1. HgGa2Se2 (R-3m, rhombohedral): MN15 theoretical E_g 3.4 eV
2. Hg5Se3Te2 (R3m, rhombohedral), on the lattice of Cd5Se3Te2: HSEsol+SOC theoretical E_g 0.0 eV
3. InBN2 (P-4m2, tetragonal): r2SCAN+SOC theoretical E_g 1.1 eV
4. Al2GaB2P5 (Cm, monoclinic), +4.5% uniaxial strain along [010]: DFT (PBEsol) theoretical E_g 0.5 eV
5. PbAs2Te4 (R-3m, rhombohedral), on the lattice of GeAs2Te4: HSEsol theoretical E_g 0.5 eV
6. In2SnF4 (I4/mmm, tetragonal): hybrid DFT (HSE06) theoretical E_g 1.6 eV
7. AgNi4Sn (F-43m): rMS-RPBEl theoretical E_g 0.0 eV
8. HfMoB2 (Amm2): HSE03 theoretical E_g 0.0 eV
9. Mg3Ti4Al (P4/mmm, tetragonal): optB86b-vdW theoretical E_g 0.0 eV
10. Ta2VCN2 (Cm, monoclinic): PBEsol+DMFT theoretical E_g 0.0 eV
11. AlRh (Cmmm, orthorhombic): DFT (LDA) theoretical E_g 0.0 eV
12. Mn2B (dimanganese boride) (I4/mcm, tetragonal), at 8 GPa: hybrid DFT (HSE06) theoretical E_g 0.0 eV [lab value: Mn2B (phase not stated) at ambient pressure: band gap 0 eV (a metal, no gap)]